DFT results

r²SCAN predicts that the (111) surface of MoCo3 [Pm-3m] (8.2 Å film) (remark: doubtful: it includes the strain energy of another functional's geometry) has a surface energy per unit area of 2.5 J m⁻².
revTPSS gives trigonal ZrTi3Re8 [P3m1] an electronic density of states near the Fermi level (within about 0.4 eV) of 1.060 states/eV per atom.
PW91 predicts that monoclinic Al3InP2As2 [Pm] (remark: doubtful: it includes the strain energy of another functional's geometry) has an E_mix (ref. In2PAs and Al2PAs, both R3m) of 24.75 meV per atom.
r²SCAN predicts that the rhombohedral PbCdSSe (11-20) surface [R3m] (8.1 Å film) has a valence band maximum below the vacuum level of 5.0 eV.
PBEsol gives the (100) surface of V2Al5 [P4/mbm] (13.4 Å film) an avg. NN distance rNN of 2.637 Å, a distance between the top and bottom atomic planes of the slab of 12.59 Å and a shortest interatomic distance of 2.583 Å.
PBE predicts that a thin film exposing the (110) face of InN (about 8 Å thick, with Al for the outermost In) has a computed band gap of 0.0 eV.
r²SCAN predicts that rhombohedral InAlO3 [R3c] (remark: doubtful: it includes the strain energy of another functional's geometry) has an E_f of -2.5 eV atom⁻¹.
PET-OMAD-S (machine-learned potential) gives the (010) surface of Ti6C5N [C2/m] (9.0 Å film) a surface energy per unit area of 4.0 J m⁻².
PBE0 predicts that a neutral selenium vacancy in rhombohedral LuTlSe2 [R-3m] (28-atom cell) has a computed energy gap between occupied and unoccupied states of 1.398 eV.
LAK gives LiGd3Ag4 [Im-3m] a cell volume per atom of 25 Å^3/atom.
r²SCAN gives the tetragonal SnGeO4 (001) surface [P-421m] (6.1 Å film) (remark: doubtful: it includes the strain energy of another functional's geometry) a surface energy per unit area of 1.3 J m⁻².
PBE predicts that a neutral tantalum vacancy (6-fold site) in hexagonal Ta2NbN3 [P-6] (36-atom cell) has an average nearest-neighbor outward relaxation at the defect site of 0.076 Å and a maximum host-atom displacement of 0.110 Å.